Simulation summary

Q: What does r2SCAN+rVV10 give for the etch step (*O)3Si(OH) + HF(g) → (*O)3SiF + H2O(g) (HF replacing OH) on amorphous SiO2 with a surface concentration of 1.4 free –OH sites/nm² (at the Si atom initially coordinated to four O atoms at 1.62, 1.64, 1.64 and 1.66 Å, breaking the 1.62 Å bond, 1.45 nm² supercell) (remark: one patch of a glass that a learned potential made; one site of one small amorphous model; other bonds change too; the surface is metastable, as it has a lower form)?
A: The new Si-F bond length in the product is 1.58 angstrom.

Q: What does r2SCAN+rVV10 give for the etch step (*Si)2(*SiH)SiF + HF(g) + H2O(g) → (*Si)2SiF2 + *SiH2 + H2O(g) (HF breaking the Si-Si dimer bond, with H2O as the proton's relay; doped with P; P in place of a subsurface Si, two bonds from the site) on (2×1) Si(100) with one hydrogen atom chemisorbed on each atom of the surface dimers (1.18 nm² surface cell) (remark: a state is metallic, and so sensitive to the k-mesh; for very heavy doping, and the dopant's effect is uncertain by about 0.1 eV)?
A: The new Si-F bond length in the product is 1.60 angstrom and the new Si-H bond length in the product is 1.48 angstrom.

Q: What does r2SCAN+rVV10 give for the etch step (*N)2(*NH)SiCl + HF(g) → (*N)2(*NH)SiF + HCl(g) (HF replacing Cl) on NH2/NH-terminated β-Si3N4(0001) (6.0 NH2/nm², 6.0 NH/nm²) (1.50 nm² surface cell)?
A: The new Si-F bond length in the product is 1.61 angstrom.

Q: What does r2SCAN+rVV10 give for the etch step (*Ge)2(*GeH)Si(OH) + HF(g) + H2O(g) → (*Ge)2(*GeH)SiF + H2O(g) + H2O(g) (HF replacing OH, with H2O as the proton's relay) on Si0.5Ge0.5(100), with OH on each dimer's Si and H on its Ge, on alternate sides of the row (at the Si that starts bonded to O at 1.66, Ge at 2.39, Ge at 2.39 and Ge at 2.46 Å, whose 1.66 Å bond breaks, 1.22 nm² cell) (remark: one random arrangement of the alloy)?
A: The new Si-F bond length in the product is 1.61 angstrom.